Computed values

Calculations on lanthanum gadolinium oxide (LaGdO3) (P3m1) with r²SCAN (remark: doubtful) yield an electron effective mass of 0.91 m0.